TlAgCdS2 (space group P2/c) was studied in GGA-PBEsol, where its formation energy per atom equals -0.30 eV atom⁻¹. Within r²SCAN, triclinic C$_{14}$H$_{12}$O$_8$S$_4$ (space group P-1) (under uniaxial strain of +3.6% in the [100] direction) is found to have an electron band mass of 3.61 m_0. trigonal Ni$_3$Ti$_2$Si$_4$ (space group P-3m1) was studied in LDA (VWN), where its D(E) averaged from about 0.2 eV below to about 0.2 eV above E$_F$ equals 0.435 states/eV per atom. Within LDA, RhSnS (space group P21/c) is found to have a formation energy per atom of -0.69 eV atom⁻¹. Within GGA-PBEsol, monoclinic ZrCrN$_2$ (space group C2/m) (UUD spin structure) is found to have a mean nearest-neighbour distance of 2.079 Å. rutile-type SiO$_2$ was studied in PBEsol+D3(BJ) (remark: doubtful: it includes the strain energy of another functional's geometry), where its ΔE relative to P3121 equals -1.07 meV per atom. cubic TlZnAgPd (space group F-43m) was studied in PET-OMat-S (machine-learned potential), where its formation energy per atom equals -0.05 eV atom⁻¹. tetragonal Ga$_5$As$_2$Sb$_3$ (space group I-4m2) was studied in r²SCAN, where its formation energy per atom equals -0.29 eV atom⁻¹. hexagonal Pb$_3$BaO$_4$ (space group P-62c) was studied in DD-PBE0, where its calculated energy band gap equals 3.08 eV. Within PET-OMat-S (machine-learned potential), trigonal AlInNSb (space group P3m1) is found to have an atomic volume of 22.2 Å³ per atom. Within GGA-PBEsol, chalcopyrite ZnSnP2 (space group I-42d) (-1% biaxial strain in the (001) plane) is found to have an absorption edge at α = 10 μm⁻¹ of 1.806 eV, a 589 nm reflectivity of 42.67 %, an index of refraction n for 589 nm light of 4.357, an extinction coefficient at 589 nm of 1.304, an index of refraction n for 193 nm light of 1.269 and an extinction coefficient at 193 nm of 2.565. Within HSE, orthorhombic Al$_2$PAs (space group Pmn2$_1$) (under uniaxial strain of +1.2% in the [010] direction) is found to have an electron band mass of 0.31 m_0.